Crystal & Symmetry & Theory & Result \\
\hline
ZrTiN2 & P4/mmm & PBE & electronic density of states near the Fermi level (within about 0.2 eV) 0.435 states/eV per atom; structural energy difference relative to the P3m1 form 26.44 meV/atom \\
Ca2SnTiO6 & P4/mmm, #123 & MACE-MPA-0 (machine-learned potential) & lowest ω_opt(Γ) (< 0 if imaginary) -156.9 1/cm \\
Sn3Si & P-4m2 & PBE & cell length a 4.494 Å; c 6.370 Å; volumetric mass density 4.959 g cm⁻³; nearest-neighbor distance averaged over all atoms 2.717 Å; minimum first-shell coordination distance d_min of Sn 2.677 Å; longest Sn–X distance (X = first-shell neighbor) 2.835 Å \\
Co5Pt3Ni2 & P2/m & MACE-MPA-0 (machine-learned potential) & lowest ω_opt(Γ) (< 0 if imaginary) 76.03 1/cm \\